DFT results

gaseous Ta(CF3)F4⁺, doublet, cation of: tetrafluoro(trifluoromethyl)tantalum by ωB97X-D3(BJ) => net atomic charge of tantalum in the Hirshfeld scheme 1.21 e, Hirshfeld charge of the trifluoromethyl group 0.28 e, algebraically smallest Hirshfeld (stockholder) charge on one fluorine atom bound solely to the central tantalum -0.13 e, Hirshfeld charge of the most positive terminal F attached to the central Ta -0.11 e, Hirshfeld spin on Ta 0.01, Hirshfeld spin population of the trifluoromethyl group 0.99
gaseous TaI3, name: tantalum triiodide by ωB97X-D3(BJ) (remark: a ground state's spin is unsure) => net atomic charge of tantalum in the Hirshfeld scheme 0.28 e, lowest I Hirshfeld atomic charge -0.11 e, most positive Hirshfeld charge on a single I atom -0.06 e, Hirshfeld spin on Ta 1.80, minimum Hirshfeld spin population on any I atom 0.01, highest Hirshfeld spin population among the iodine atoms 0.09
gaseous Ta(allyl)Cl4, name: (allyl)tetrachlorotantalum by ωB97X-D3(BJ) => net atomic charge of tantalum in the Hirshfeld scheme 0.58 e, net Hirshfeld charge on the allyl ligand 0.03 e, lowest Cl Hirshfeld atomic charge -0.17 e, most positive Hirshfeld charge on a single Cl atom -0.12 e
gaseous TaClBr2⁺, doublet, cation of: dibromochlorotantalum by ωB97X-D3(BJ) => net atomic charge of tantalum in the Hirshfeld scheme 0.73 e, net atomic charge of chlorine in the Hirshfeld scheme 0.05 e, Hirshfeld net atomic charge on each bromine 0.11 e, Hirshfeld spin on Ta 1.00, Hirshfeld spin on Cl 0.00, unpaired spin population on each bromine from Hirshfeld analysis 0.00